{"formula": "m-ZrO₂", "case": "Rh-for-Zr substitution (RhZr), charge +2, spin 3/2, about C1 symmetry, nucleus: O with 1 Rh at 1.83 Å and 2 Zr at 2.29 to 2.56 Å, 1.83 Å from the atom with the most spin", "xc": "HSE06", "remark": "a lower, rearranged state exists", "p-projected spin magnetization within the atom's PAW sphere [electrons]": 0.463}
{"formula": "monoclinic HfO2", "sg": "P21/c", "case": "Ta on Hf's site next to interstitial N, charge +1, spin 1/2, about C1 symmetry, nucleus: N with 1 O at 1.34 Å, 1 Ta at 2.10 Å and 2 Hf at 2.20 to 2.44 Å, part of the defect and with the most spin", "xc": "HSE06", "remark": "this charge is never the stable one", "p-projected spin magnetization within the atom's PAW sphere [electrons]": 0.366}
{"formula": "α-Al₂O₃", "case": "Ag-for-Al substitution (AgAl), charge +1, spin 1/2, about C1 symmetry, nucleus: O with 3 Al at 1.87 to 1.99 Å and 1 Ag at 1.97 Å, 1.97 Å from the atom with the most spin, mean of 2 alike", "xc": "HSE06", "p-projected spin magnetization within the atom's PAW sphere [electrons]": 0.040}
{"formula": "ZrHfO₄", "sg": "#7", "case": "N-Al pair (NO–AlHf), polar orthorhombic phase, Hf and Zr in alternate (001) planes, charge +3, spin 1/2, on the O site with 2 Hf and 1 Zr at a mean 2.11 Å, about C1 symmetry, nucleus: N with 2 O at 1.32 to 1.34 Å and 1 Al at 1.94 Å, part of the defect and with the most spin", "xc": "HSE06", "p-projected spin magnetization within the atom's PAW sphere [electrons]": 0.412}